Computed values

| compound | space group | method | result |
|---|---|---|---|
| Mo1 Ta1 Ti1 | No. 156 | DFT-r2SCAN | states at Fermi level with spin-orbit coupling 1.02 per eV per atom |
| BaSn5 | Immm | DFT-r2SCAN | interband ε2 (3 eV) 8.5; interband ε2 (5 eV) 5.3 |
| Au1 Ca1 Ga3 | No. 63 | DFT-r2SCAN | width of hyperbolic range 0.00 eV; mean interband ε2 from 800 to 2500 nm 33 |
| Br8 H2 Na1 Os1 | No. 12 | r2SCAN+rVV10 | hole mass (along b) 0.86 m_e; hole mass (along a) 1.1 m_e; hole mass (normal to the ab plane) 46 m_e |